We ran DFT-r2SCAN on TaAgSrS<sub>4</sub> (P2<sub>1</sub>/m) and found that its a is 6.224 angstrom, its unit-cell edge length b is 7.357 angstrom, its c lattice constant is 7.957 angstrom, its crystallographic density D<sub>x</sub> is 4.732 g/cm^3, its nearest-neighbor distance averaged over all atoms is 2.414 angstrom and its β angle of the conventional unit cell is 103.6 degrees.
We ran DFT-r2SCAN on Ba incorporated on the La sublattice in PdRuLaSi<sub>2</sub> (I-4m2) (1 out of 9) and found that its a is 4.148 angstrom, its c lattice constant is 10.51 angstrom, its average distance from the dopant site to its 16 nearest neighbors is 3.334 angstrom and its atomic volume change ΔΩ/Ω<sub>0</sub> is 1.300 %.
We ran DFT-r2SCAN on Tl incorporated on the Cd sublattice in Bi<sub>2</sub>CdK<sub>2</sub>Rb<sub>2</sub> (R-3m) (1 out of 4) and found that its a is 6.317 angstrom, its c lattice constant is 30.60 angstrom, its average distance from the dopant site to its 2 nearest neighbors is 2.879 angstrom and its atomic volume change ΔΩ/Ω<sub>0</sub> is 1.950 %.
When O incorporated on the S sublattice (4-fold site) in ZnSnS<sub>2</sub> (P6<sub>3</sub>mc) (x_O = 25%) is calculated with r2SCAN+rVV10, the a is 3.763 angstrom, the c lattice constant is 13.82 angstrom, the average distance from the dopant site to its 4 nearest neighbors is 2.237 angstrom and the atomic volume change ΔΩ/Ω<sub>0</sub> is -8.998 %.